Calculations on the (100) surface of PbTe3 (P4/nmm) (8.9 Å film) with PBEsol yield a WF of 4.4 eV.

Calculations on the Mn₄Co₃Ni(100) surface (I4/mmm) (4.0-Å-thick slab) with r²SCAN+rVV10 yield a WF of 4.5 eV.

With MVS, we obtain for a thin (001)-oriented layer of CoCr₂Te₄ (approximately 12 Å thick, indexed in the ordered unit cell, with Se on the outermost Te sites) a WF of 5.1 eV.

With r²SCAN, we obtain for a (001) film of AuSn4 (about 10 Å thick, with Sb for the outermost Sn) a WF of 4.3 eV.

With PBEsol, we obtain for the ScCo₄Sn₂Ge₄(001) surface (I4̄2m) (8.3-Å-thick slab) a WF of 4.8 eV.

Calculations on the PtNiGa(100) surface (C2/m) (12.0-Å-thick slab) with PBEsol yield a WF of 4.9 eV.

With optB88-vdW, we obtain for the CaY₂As₂(100) surface (P4/mbm) (3.9-Å-thick slab) (remark: doubtful) a WF of 2.6 eV.

With MGGAC, we obtain for a thin (001)-oriented layer of Zr₃Sn (≈10 Å thick, Sn → Al substitution at the outermost Sn sites) a WF of 4.2 eV.

Calculations on the IrCo₅Al₆(010) surface (Cmmm) (12.1-Å-thick slab) with HISS yield a WF of 4.7 eV.

With HSE06, we obtain for the Ba₂Ca₃Ag₂(110) surface (C2/m) (8.4-Å-thick slab) a WF of 2.5 eV.

Calculations on the (11-20) surface of TaNbC2 (R3m) (7.7 Å film) with r²SCAN+SOC yield a WF of 4.0 eV.

With PBEsol, we obtain for the GaBi₂(100) surface (I4/mmm) (9.3-Å-thick slab) a WF of 4.1 eV.

Experimentally, InAs (F-43m) has a work function of 4.9 eV (single crystal, (110) face, cleaved facet). Calculations on the rock-salt indium arsenide(110) surface (Fm3̄m) (12.0-Å-thick slab) with v2-sregTM yield a WF of 4.8 eV.

With HSE06, we obtain for the (10-10) surface of Ti6PtTe2 (P-62m) (6.2 Å film) a WF of 3.7 eV.

With PBEsol, we obtain for a (10-10) film of CrGe (about 12 Å thick) a WF of 4.6 eV.

With r²SCAN+rVV10, we obtain for the CaVB₄(112̄0) surface (P6/mmm) (9.1-Å-thick slab) a WF of 3.4 eV.